Computed values

At the r2SCAN+rVV10 level, an isolated slab with 8 metal-atom layers built from bulk P21/c HfO2 in the (-101) orientation (O → 2 F substitution, 2 per 35 Å² on each side) (remark: not checked against measurements) shows a tensile surface stress along the 5.18 Å in-plane lattice vector (compression negative) of -0.99 N/m, a diagonal component of the surface stress tensor perpendicular to the 5.18 Å lattice vector (tension taken as positive) of -1.03 N/m and an absolute shear surface stress along the 5.18 Å lattice vector of 0.00 N/m.